Computed values

When the initial uptake of methylsilane with no inhibitor on Ge(100) (bare, buckled dimers, p(2×2)) vs. SiO2 (amorphous, 4.1 OH nm⁻²) (partial pressure of the precursor: 10 Pa) is calculated with transition-state theory on HSE06-D3(BJ)//r2SCAN+rVV10 (no better than guessing on published processes) (remark: r2SCAN+rVV10 missed its lab check on sticking probabilities; first steps on ideal surfaces, not a film's selectivity; one patch of a glass that a learned potential made; the slab has a lower form; this approach missed its lab check on selectivity), the log10 of the uptake-rate selectivity for bare Ge over SiO2 at 400 °C is 7.4.